Computed values

According to r2SCAN+SOC, the HfZr<sub>4</sub>CN<sub>4</sub> (010) surface (Imm2, no. 44) (d<sub>slab</sub> = 6.8 Å) has a work function Φ of 2.32 eV.

At the HSE level, the Pt<sub>4</sub>Pd<sub>3</sub> (100) surface (Immm, no. 71) (d<sub>slab</sub> = 6.9 Å) shows a work function Φ of 4.92 eV.

According to HSE12+SOC, the W<sub>3</sub>MoCr<sub>2</sub> (110) surface (P4/mmm, no. 123) (d<sub>slab</sub> = 6.5 Å) has a work function Φ of 4.92 eV.

At the GGA-PBEsol level, the LaIrAl<sub>3</sub> (100) surface (I4mm, no. 107) (d<sub>slab</sub> = 6.4 Å) shows a work function Φ of 3.85 eV.

At the HSE level, the CaGa<sub>3</sub>Al (100) surface (I4mm, no. 107) (d<sub>slab</sub> = 13.0 Å) shows a work function Φ of 3.91 eV.

At the r²SCAN level, the (100) surface of SrScSn (P4/nmm) (4.8 Å film) shows a work function Φ of 2.75 eV.

According to HISS, the (001) surface of IrCo (I41/amd) (3.7 Å film) (remark: doubtful) has a work function Φ of 4.79 eV.

At the GGA-PBEsol level, the ZrTiN (010) surface (C2/m, no. 12) (d<sub>slab</sub> = 4.7 Å) shows a work function Φ of 3.20 eV.

At the optB88-vdW level, the (111) surface of L12 TiIr3 (Pm-3m) (4.4 Å film) shows a work function Φ of 5.01 eV.

At the GGA-PBEsol level, the Nb<sub>2</sub>CrRuN<sub>2</sub> (110) surface (P4mm, no. 99) (d<sub>slab</sub> = 4.3 Å) shows a work function Φ of 4.04 eV.

At the r²SCAN level, the NiCu<sub>3</sub>Al<sub>3</sub> (11-20) surface (R3m, no. 160) (d<sub>slab</sub> = 6.7 Å) shows a work function Φ of 4.52 eV.

At the r2SCAN+SOC level, the ZrTe<sub>2</sub> (010) surface (C2/m, no. 12) (d<sub>slab</sub> = 7.7 Å) shows a work function Φ of 4.99 eV.